Simulation summary

- CH₃C(CH₃)O adsorbed on Si-terminated TiSi₂(111) (Strukturbericht C54): detailed balance with unit sticking on optB88-vdW//rev-vdW-DF2 (remark: the same calculation in rev-vdW-DF2 missed its lab check on binding energies) log10(k_des/s⁻¹) at 200 °C 6.4, log10(k_des/s⁻¹) at 300 °C 8.5, log10(k_des/s⁻¹) at 400 °C 10.0
- HI on Rh(111): detailed balance with unit sticking on rev-vdW-DF2 (remark: this method missed its lab check on binding energies; some starts fell apart, so it may be short-lived) log10(k_des/s⁻¹) at 200 °C 6.8, log10(k_des/s⁻¹) at 300 °C 8.0, log10(k_des/s⁻¹) at 400 °C 8.9
- HF on Mo(111): detailed balance with unit sticking on rev-vdW-DF2 (remark: this method missed its lab check on binding energies) log10(k_des/s⁻¹) at 200 °C 9.0, log10(k_des/s⁻¹) at 300 °C 9.9, log10(k_des/s⁻¹) at 400 °C 10.5
- Ni/Si-terminated NiSi(111) with adsorbed SiFI₃: detailed balance with unit sticking on r²SCAN+rVV10//rev-vdW-DF2 (remark: the same calculation in rev-vdW-DF2 missed its lab check on binding energies) log10(k_des/s⁻¹) at 200 °C 9.8, log10(k_des/s⁻¹) at 300 °C 11.0, log10(k_des/s⁻¹) at 400 °C 11.8
- CH₂CHCHO on Ru(0001): detailed balance with unit sticking on optB88-vdW//rev-vdW-DF2 (remark: the same calculation in rev-vdW-DF2 missed its lab check on binding energies) log10(k_des/s⁻¹) at 200 °C -5.9, log10(k_des/s⁻¹) at 300 °C -1.7, log10(k_des/s⁻¹) at 400 °C 1.2
- SiCl₂ on a tetragonal MoSi₂(110) surface terminated by both Mo and Si atoms: detailed balance with unit sticking on optB88-vdW//rev-vdW-DF2 (remark: the same calculation in rev-vdW-DF2 missed its lab check on binding energies) log10(k_des/s⁻¹) at 200 °C -7.3, log10(k_des/s⁻¹) at 300 °C -3.2, log10(k_des/s⁻¹) at 400 °C -0.3
- SiO on Ir(211): detailed balance with unit sticking on optB88-vdW//rev-vdW-DF2 (remark: the same calculation in rev-vdW-DF2 missed its lab check on binding energies) log10(k_des/s⁻¹) at 200 °C -22.7, log10(k_des/s⁻¹) at 300 °C -15.8, log10(k_des/s⁻¹) at 400 °C -11.0
- SiCl3N(CH3)2 adsorbed on Si-terminated PtSi(011) (axes b < a < c): detailed balance with unit sticking on rev-vdW-DF2 (remark: this method missed its lab check on binding energies) log10(k_des/s⁻¹) at 200 °C 10.0, log10(k_des/s⁻¹) at 300 °C 11.5, log10(k_des/s⁻¹) at 400 °C 12.5
- SiH3N(CH3)2 adsorbed on Co/Si-terminated CoSi(100): detailed balance with unit sticking on RPBE//rev-vdW-DF2 (remark: the same calculation in rev-vdW-DF2 missed its lab check on binding energies; some starts fell apart, so it may be short-lived) log10(k_des/s⁻¹) at 200 °C 10.5, log10(k_des/s⁻¹) at 300 °C 11.8, log10(k_des/s⁻¹) at 400 °C 12.7
- CH3NCH2 adsorbed on Si-terminated IrSi(011) (axes b < a < c): detailed balance with unit sticking on r²SCAN+rVV10//rev-vdW-DF2 (remark: the same calculation in rev-vdW-DF2 missed its lab check on binding energies) log10(k_des/s⁻¹) at 200 °C -3.1, log10(k_des/s⁻¹) at 300 °C 0.5, log10(k_des/s⁻¹) at 400 °C 2.9
- O₂ adsorbate on NbSi₂(101̄2), Si-terminated: detailed balance with unit sticking on rev-vdW-DF2 (remark: this method missed its lab check on binding energies; some starts fell apart, so it may be short-lived) log10(k_des/s⁻¹) at 200 °C -11.2, log10(k_des/s⁻¹) at 300 °C -6.4, log10(k_des/s⁻¹) at 400 °C -3.1
- Al/Co-terminated CoAl(110) with adsorbed AlFI₂: detailed balance with unit sticking on RPBE//rev-vdW-DF2 (remark: the same calculation in rev-vdW-DF2 missed its lab check on binding energies; an adsorbate has partly split; some starts fell apart, so it may be short-lived) log10(k_des/s⁻¹) at 200 °C -4.9, log10(k_des/s⁻¹) at 300 °C -1.1, log10(k_des/s⁻¹) at 400 °C 1.6
- N/Ti-terminated TiN(100) with adsorbed CH₃Br: detailed balance with unit sticking on rev-vdW-DF2 (remark: this method missed its lab check on binding energies) log10(k_des/s⁻¹) at 200 °C 10.4, log10(k_des/s⁻¹) at 300 °C 11.1, log10(k_des/s⁻¹) at 400 °C 11.6
- Al(CH3CH(CH2)CH3)2Cp adsorbed on Al-terminated γ-TiAl(110): detailed balance with unit sticking on optB88-vdW//rev-vdW-DF2 (remark: the same calculation in rev-vdW-DF2 missed its lab check on binding energies; some starts fell apart, so it may be short-lived) log10(k_des/s⁻¹) at 200 °C 10.1, log10(k_des/s⁻¹) at 300 °C 11.7, log10(k_des/s⁻¹) at 400 °C 12.8
- SiBr₃CH₃ adsorbate on Mo₃Si(110), Si-terminated: detailed balance with unit sticking on r²SCAN+rVV10//rev-vdW-DF2 (remark: the same calculation in rev-vdW-DF2 missed its lab check on binding energies; an adsorbed state has a lower form, perhaps behind a barrier) log10(k_des/s⁻¹) at 200 °C 10.1, log10(k_des/s⁻¹) at 300 °C 11.2, log10(k_des/s⁻¹) at 400 °C 11.9
- Al/Ir-terminated IrAl(110) with adsorbed AlH₂I: detailed balance with unit sticking on optB88-vdW//rev-vdW-DF2 (remark: the same calculation in rev-vdW-DF2 missed its lab check on binding energies; a bond is so stretched that an adsorbate may be little more than its pieces) log10(k_des/s⁻¹) at 200 °C -19.3, log10(k_des/s⁻¹) at 300 °C -13.0, log10(k_des/s⁻¹) at 400 °C -8.7
- SiH3OC(CH3)(CHC(CH3)(O)) adsorbed on Sc/Si-terminated ScSi(010) (axes c < a < b): detailed balance with unit sticking on r²SCAN+rVV10//rev-vdW-DF2 (remark: the same calculation in rev-vdW-DF2 missed its lab check on binding energies; the program warned about an electronic state; a lower, chelated state may have been missed) log10(k_des/s⁻¹) at 200 °C -19.0, log10(k_des/s⁻¹) at 300 °C -12.2, log10(k_des/s⁻¹) at 400 °C -7.4
- cyclic CH(SiH₃)CHCHCHCH adsorbed on Si-terminated CoSi₂(111): detailed balance with unit sticking on optB88-vdW//rev-vdW-DF2 (remark: the same calculation in rev-vdW-DF2 missed its lab check on binding energies) log10(k_des/s⁻¹) at 200 °C 10.2, log10(k_des/s⁻¹) at 300 °C 11.5, log10(k_des/s⁻¹) at 400 °C 12.5
- I2 adsorbate on Al₃Ta(110), Al-terminated: detailed balance with unit sticking on RPBE//rev-vdW-DF2 (remark: the same calculation in rev-vdW-DF2 missed its lab check on binding energies; some starts fell apart, so it may be short-lived) log10(k_des/s⁻¹) at 200 °C 5.0, log10(k_des/s⁻¹) at 300 °C 6.7, log10(k_des/s⁻¹) at 400 °C 8.0
- C₂H₆ adsorbate on NiSi₂(111), Si-terminated: detailed balance with unit sticking on rev-vdW-DF2 (remark: this method missed its lab check on binding energies) log10(k_des/s⁻¹) at 200 °C 12.1, log10(k_des/s⁻¹) at 300 °C 12.3, log10(k_des/s⁻¹) at 400 °C 12.4
- CH3CCH adsorbed on Mo/N-terminated β-Mo2N(001): detailed balance with unit sticking on rev-vdW-DF2 (remark: this method missed its lab check on binding energies) log10(k_des/s⁻¹) at 200 °C -11.8, log10(k_des/s⁻¹) at 300 °C -6.6, log10(k_des/s⁻¹) at 400 °C -3.0
- TiI4 adsorbed on Si/Ti-terminated Ti5Si3(0001): detailed balance with unit sticking on rev-vdW-DF2 (remark: this method missed its lab check on binding energies; the program warned about an electronic state; some starts fell apart, so it may be short-lived) log10(k_des/s⁻¹) at 200 °C -20.2, log10(k_des/s⁻¹) at 300 °C -13.7, log10(k_des/s⁻¹) at 400 °C -9.1
- HMe-amd adsorbed on Ru/Si-terminated CsCl-type RuSi(110), HMe-amd: N,N'-dimethylacetamidine: detailed balance with unit sticking on r²SCAN+rVV10//rev-vdW-DF2 (remark: the same calculation in rev-vdW-DF2 missed its lab check on binding energies) log10(k_des/s⁻¹) at 200 °C 3.1, log10(k_des/s⁻¹) at 300 °C 5.7, log10(k_des/s⁻¹) at 400 °C 7.5
- Al/Sc-terminated Al₃Sc(111) with adsorbed Al(CH₃)ClI: detailed balance with unit sticking on RPBE//rev-vdW-DF2 (remark: the same calculation in rev-vdW-DF2 missed its lab check on binding energies; some starts fell apart, so it may be short-lived) log10(k_des/s⁻¹) at 200 °C 6.7, log10(k_des/s⁻¹) at 300 °C 8.5, log10(k_des/s⁻¹) at 400 °C 9.8